First-principles data

Formula, Symmetry, Functional, Remark, Enthalpy of formation [eV per atom]
Co4HfZrSi4, Cmmm, r2SCAN+rVV10, -, -0.75
orthorhombic Ta2NbWCu2, #65, optPBE-vdW, -, 0.10
trigonal Nb2WVC4, #156, r2SCAN-L, doubtful: it includes the strain energy of another functional's geometry, -0.20
CaAl2TiO6, R3, DFT-PBEsol, -, -3.09
trigonal In2Al2P3As, #156, r2SCAN+rVV10, -, -0.49
tetragonal Ga3P2As, #115, DFT-r2SCAN, -, -0.50
triclinic WHfMoO6, #1, optPBE-vdW, not the ground state, -2.21
cubic ScAlRh2, #225, mBEEF, -, -1.23
monoclinic La2YF3Br6, #12, r2SCAN+D3(BJ), -, -3.06
tetragonal Si2CGe, #122, DFT-PBEsol, -, 0.10
rhombohedral ordered CdS0.2Se0.8, #160, DFT-PBEsol, -, -0.58
Ba3TiS4O, R3m, DFT-r2SCAN, -, -2.33
rhombohedral B7P2Bi3Sb2, #160, SCAN, doubtful: it includes the strain energy of another functional's geometry, 0.50
tetragonal BaPb3Sb2O, #107, SevenNet-0 (machine-learned potential), -, -0.60
monoclinic HfTiVSi6, #8, DFT-HSE06, -, -0.31
orthorhombic ordered CdS0.75Te0.25, #38, DFT-HSE06, -, -0.67